crystal, symmetry, case, functional, ¹³C hyperfine A-tensor eigenvalue closest to zero [MHz], A(¹³C) principal value (second largest in magnitude) [MHz], principal ¹³C hyperfine coupling constant of largest magnitude [MHz], core-polarization contribution to the ¹³C isotropic hyperfine coupling constant [MHz]
cubic C, Fd-3m, "gold at a substitutional site (AuC), charge +1, spin 1, about C3v symmetry, nucleus: C with 3 C at 1.49 to 1.51 Å and 1 Au at 1.90 Å, 1.9 Å from the atom with the most spin, mean of 3 alike", HSE06, 1.46, 3.40, 66.5, -26.6
4H-SiC, -, "osmium dopant on a silicon site (OsSi), 4H polytype, charge +2, spin 1, on the quasi-cubic site of Si, about C3v symmetry, nucleus: C with 4 Si at 1.87 to 1.90 Å, 3.64 Å from the atom with the most spin, mean of 6 alike", HSE06, 0.59, 0.73, 2.26, -0.27